DFT results

Q: What does transition-state theory on r2SCAN+rVV10 give for the reaction O-H* + ZnEt2 → O-ZnEt* + C2H6 (ZnEt2 = diethylzinc) at a full inhibitor layer of aniline (bound by aniline + OH* → C6H6N* + H2O; 4.2 per nm²), less one molecule per cell, on amorphous HfO2 with 6.7×10¹⁴ OH/cm² (cell footprint 1.19 nm², gas pressure set to 10 Pa) (remark: not checked against measurements; one patch of a glass that a learned potential made; with estimated vibrations)?
A: The log10 of the net rate per site in s⁻¹ at 150 °C, ignoring competing reactions is 1.9, the log10 of the net rate per site in s⁻¹ at 250 °C, ignoring competing reactions is 1.3 and the log10 of the net rate per site in s⁻¹ at 350 °C, ignoring competing reactions is 0.9.

Q: What does r2SCAN+rVV10 give for the reaction [CH3O]* + Mo(cht)(CO)3 → [CH3O]Mo(cht)(CO)2* + CO (Mo(cht)(CO)3 = tricarbonyl(cycloheptatriene)molybdenum) at a full inhibitor layer of trimethoxy(propyl)silane (bound by Si(nPr)(OMe)3 → SiC5H13O2* + CH3O*; 1.7 per nm²) on clean TiN(100) (supercell area of 1.78 nm²) (remark: a spectator ligand has slipped on or left its metal; an unconfirmed saddle)?
A: The Bader atomic charge of the O atom taking part in the reaction, at the transition state is -1.21 e, the Bader atomic charge of the Mo atom taking part in the reaction, at the transition state is 1.44 e and the Bader atomic charge of the C atom taking part in the reaction, at the transition state is 1.14 e.